Simulation summary

Q: What does DFT-r2SCAN give for an O atom (bonded to 1 Ga and 2 Zn; 3.47 Å from the defect) at interstitial H (charge -1; as H on metal; nearest metals Ga at 1.6 Å, In at 2.4 Å, Zn at 2.9 Å, Ga at 2.9 Å and Ga at 3.0 Å) in amorphous InGaZnO_x (In/Ga/Zn molar ratio 1/3/6) (remark: such values missed their lab check; a learned potential made the glass; usually not the lowest form at this charge)?
A: The ¹⁷O quadrupolar coupling constant C_Q is 4.80 MHz and the quadrupolar asymmetry is 0.38.

Task: estimate the BEEF-vdW on rescaled rev-vdW-DF2 geometries result for substitutional In at a lattice site 3.9 Å below the stepped Ru(10-15) surface (remark: the same calculation in rev-vdW-DF2 missed its lab check on pure metals).
Answer: substitution energy E_sub with InH3 gas minus 3/2 H2 as the In reservoir and solid Ru as the Ru reservoir -1.10 eV

Q: What does rev-vdW-DF2 give for an ordered monolayer of the aminosilane C14H16F17NSi (O-H* + R-SiMe2(NMe2) → O-SiMe2R* + HNMe2, R = 1H,1H,2H,2H-perfluorodecyl) on (0001)-oriented alpha-quartz SiO2 substrate with 9.7 geminal surface hydroxyls per nm² (surface density 1.95 molecules per nm², 2 in each cell) (remark: this kind of calculation missed its lab check)?
A: The z_max(molecules) − z_max(uncoated surface), excluding H atoms is 10.5 Å.

Q: What does RPBE ΔSCF on r2SCAN+rVV10 geometries give for a Pt atom (bonded to 4 C, and to Si of the surface) of intact adsorbed Pt(MeCp)Me3 on clean NiSi(010) slab (Miller indices referred to the Pnma cell with b shortest) (θ = 0.89 nm⁻²) (remark: not checked against measurements; the thin slab distorts; the surface is metastable, as it has a lower form; partly dissociated, with a bond stretched by over 18%; at best metastable, as a reacted form is lower; less sure for a transition metal in a compound)?
A: The core-level Pt 4f7/2 binding-energy shift (relative to Pt bonded to 8 C in gaseous Pt(MeCp)Me3, after adding the adsorbate-free surface's work function) is -1.35 eV.

Task: estimate the r2SCAN+rVV10 result for Zr(OEt)4 adsorbed on bare Cu(111) (undissociated, 0.67 molecules/nm²).
Answer: net QTAIM charge of the adsorbate -0.08 e and work function shift upon adsorption -0.90 eV

Q: What does r2SCAN+rVV10//rev-vdW-DF2 give for the reaction Al(CH3)3* + CuCl* → Al(CH3)3Cl* + Cu* on Al-terminated θ-CuAl2(001) (remark: this method puts whole depositions too far uphill; the surface itself rearranges)?
A: The reaction energy at infinite separation of the adsorbed species is 0.11 eV.

Task: estimate the rev-vdW-DF2 result for the reaction MoCp(NO)* → Mo(Cp)* + NO* on Mo(110) (remark: this method puts whole depositions too far uphill).
Answer: reaction energy at infinite separation of the adsorbed species 0.16 eV

Q: What does optB86b-vdW on r2SCAN geometries give for Pt dissolved in TaSi2 in No. 180 (chemical potentials bounded by the elemental phases or spontaneous vacancy formation, competing compounds not considered) (remark: the same calculation in r2SCAN missed its lab check)?
A: The equilibrium Ea for Si-vacancy-assisted diffusion from the ground-state site, Ta-rich is 2.15 eV and the activation energy for Si-vacancy-mediated diffusion at equilibrium under Si-rich conditions, referenced to the most stable site is 2.83 eV.

Q: What does transition-state theory on CCSD(T)//PBE0-D3(BJ) give for the gas-phase reaction Mg(NiPr2)2 → MgH(NiPr2) + iPrN=CMe2 (remark: not checked against measurements; the saddle lies below the separated products)?
A: The log10 k∞ (s⁻¹) at 200 °C is -0.7, the log10 k∞ (s⁻¹) at 300 °C is 1.7 and the log10 k∞ (s⁻¹) at 400 °C is 3.5.

Task: estimate the DFT-r2SCAN result for O_i in a melt-quenched a-InGaZnO4 model, dT/dt = -270 K/ps during the quench (charge -2, as an oxide ion, with O bonded to Zn at 2.02 Å, In at 2.12 Å, Zn at 2.13 Å, In at 2.19 Å) (remark: a learned potential made the glass).
Answer: harmonic wavenumber of the highest localised defect vibration (host immobilised) 546 1/cm and Bader partial charge on that oxygen -1.29 e

Task: estimate the harmonic transition-state theory on optB88-vdW//rev-vdW-DF2 result for the reaction SiH3Cl* → SiH2Cl* + H* on Si-terminated PtSi(011) (axes b < a < c) (remark: the same calculation in rev-vdW-DF2 missed its lab check on barriers).
Answer: log10 kf(200 °C) in s⁻¹ 7.9, log10 kf(300 °C) in s⁻¹ 8.5, log10 kf(400 °C) in s⁻¹ 8.9, log10 of the reverse rate constant in s⁻¹ at 300 °C, per site at unit coverages -1.3 and base-10 logarithm of the reactive sticking coefficient at 300 °C -3.3

Task: estimate the ωB97X-D3(BJ) result for the reactant complex of the gas-phase ligand exchange RhF6 + AlH3 → RhHF5 + AlH2F (quartet).
Answer: length of the Rh–F bond that is cleaved in the reaction 2.18 Å, Mayer bond order (MBO) of the Rh–F bond cleaved during the reaction 0.28, length of the Al–H bond that is cleaved in the reaction 1.79 Å, Mayer bond order (MBO) of the Al–H bond cleaved during the reaction 0.53, distance between the Rh and H atoms that become bonded in the reaction 4.14 Å and Rh-H Mayer bond order (bond formed by the reaction) 0.00